When Ag substituting for Al (AgAl) in CuAu-ordered AlGaAs2 (atomically ordered alloy) is calculated with DD-RSH-CAM (remark: may be too deep), the luminescence band width at 300 K for capture of an electron by the defect with charge -1 is 0.21 eV.
When C in an interstitial position (C_i) in m-HfO2 is calculated with DD-RSH-CAM (remark: a lower state may be missing; a charge may not be stable; this method missed its lab check on levels), the emission linewidth at 300 K for hole capture by the +1 charge state is 0.99 eV.
We ran hybrid DFT (HSE06) on Mg substituting for Si (MgSi) in α-Si3N4 (Wyckoff 6c, CN = 4 (N), d_avg = 1.73 Å) and found that its luminescence band width at 300 K for capture of an electron by the defect with charge -1 is 0.68 eV.
We ran DD-RSH-CAM on In substituting for As (InAs) in monoclinic As2Se3 [P21/c, #14] (occupying 4e with 3 Se neighbours at an average 2.42 Å) (remark: a lower state may be missing; a charge may not be stable) and found that its emission linewidth at 300 K for hole capture by the -1 charge state is 0.41 eV.
When Y substituting for Al (YAl) in wurtzite AlN is calculated with DD-RSH-CAM, the luminescence band width at 300 K for capture of an electron by the defect with charge +1 is 0.62 eV.
When Be substituting for Si (BeSi) in 4H-SiC (lattice site of multiplicity 2 and Wyckoff letter b, bonded to 4 C, bond lengths averaging 1.89 Å) is calculated with hybrid DFT (HSE06) (remark: may be too deep; a lower state may be missing), the luminescence band width at 300 K for capture of an electron by the defect with charge -1 is 0.55 eV.
When Sc substituting for Ti (ScTi) in anatase (TiO2) is calculated with DD-RSH-CAM (remark: this method missed its lab check on levels), the luminescence band width at 300 K for capture of an electron by the defect with charge 0 is 0.81 eV.
We ran hybrid DFT (HSE06) on In substituting for Nb (InNb) in B-Nb2O5 [C2/c, #15] and found that its luminescence band width at 300 K for capture of an electron by the defect with charge -1 is 0.80 eV.